Calculated properties

formula; case; theory; remark; result
thermal ALD of Mo on Mo(111) from Mo(CH2CHCH2)Cp(CO)2, then O2, then H2; doses: 10 Pa for 2 s then 100 Pa for 10 s then 100 Pa for 10 s, with 5 s purges; a mean-field microkinetic model on optB88-vdW//rev-vdW-DF2 (worse than guessing on published processes); "this model missed its lab check; the precursor already loosens a ligand as it lands; the model has no sink for the precursor's carbon, so any that stays limits growth; saturation is unsure, as dense layers rebuild the surface; no growth of Mo, with solid MoO2 favoured; that may be false, as this functional puts deposition too far uphill"; "net GPC (Mo, 100 °C) 0.00 atoms/nm²; net GPC (Mo, 200 °C) 0.00 atoms/nm²"
thermal ALD of Mo2N on Mo/N-terminated β-Mo2N(001) from Mo((CH3)3CN)2(N(CH3)2)2, then (CH3)3CNH2; doses: 10 Pa for 2 s then 100 Pa for 10 s, with 5 s purges; a mean-field microkinetic model on rev-vdW-DF2 (worse than guessing on published processes); "this model missed its lab check; the model lacks some of a nitride's states, so a lack of growth may be false; the model has no sink for the precursor's carbon, so any that stays limits growth; saturation is unsure, as dense layers rebuild the surface; no growth of Mo2N, with solid C favoured; that may be false, as this functional puts deposition too far uphill"; "net GPC (Mo, 100 °C) 0.00 atoms/nm²; net GPC (N, 100 °C) 0.00 atoms/nm²; net GPC (Mo, 200 °C) 0.00 atoms/nm²; net GPC (N, 200 °C) 0.00 atoms/nm²; net GPC (Mo, 300 °C) 0.00 atoms/nm²; net GPC (N, 300 °C) 0.00 atoms/nm²"
thermal ALD cycle MoBr4 → purge → SiH3Cl → purge for Mo5Si3 on the Si-terminated (110) surface of Mo5Si3; doses: 10 Pa for 2 s then 100 Pa for 10 s, with 5 s purges; a mean-field microkinetic model on rev-vdW-DF2 (worse than guessing on published processes); "this model missed its lab check; growth from the precursor alone may be false; some by-products' volatility is assumed; no growth of Mo5Si3; that may be false, as this functional puts deposition too far uphill"; "net GPC (Mo, 200 °C) 0.00 atoms/nm²; net GPC (Si, 200 °C) 0.00 atoms/nm²; net GPC (Mo, 300 °C) 0.00 atoms/nm²; net GPC (Si, 300 °C) 0.00 atoms/nm²; net GPC (Mo, 400 °C) 0.12 atoms/nm²; net GPC (Si, 400 °C) 0.23 atoms/nm²"
thermal ALD of MoSi2 on Si-terminated hexagonal MoSi2(10-11) from MoI4, then SiH4, then H2; doses: 10 Pa for 2 s then 100 Pa for 10 s then 100 Pa for 10 s, with 5 s purges; a mean-field microkinetic model on rev-vdW-DF2 (worse than guessing on published processes); "this model missed its lab check; growth from the precursor alone may be false; whether it grows is reversed if a metal atom can join or leave the film with one halogen; saturation is unsure, as dense layers rebuild the surface; unlimited, CVD-like growth from an endless supply of gas, off the film's composition, with solid MoI2 favoured"; "net GPC (Mo, 400 °C) 17000 atoms/nm²; net GPC (Si, 400 °C) 18000 atoms/nm²"